With r2SCAN meta-GGA, we obtain for rhombohedral Ca3Cd3PdO8 (R-3m) a cadmium 4d occupation number per atom of 9.9, a DOS-weighted average of E − E_VBM over occupied Cd 4d states of -6.66 eV, a palladium 4d occupation number per atom of 7.9, a DOS-weighted average of E − E_VBM over occupied Pd 4d states of -3.37 eV, an oxygen 2p occupation number per atom of 5.2 and a DOS-weighted average of E − E_VBM over occupied O 2p states of -2.08 eV. With r2SCAN meta-GGA, we obtain for BaPbPdF6 (Aea2) a barium 5p occupation number per atom of 5.9, a DOS-weighted average of E − E_VBM over occupied Ba 5p states of -10.73 eV, a lead 6s occupation number per atom of 1.9, a DOS-weighted average of E − E_VBM over occupied Pb 6s states of -5.60 eV, a lead 6p occupation number per atom of 0.6 and a DOS-weighted average of E − E_VBM over occupied Pb 6p states of -4.41 eV.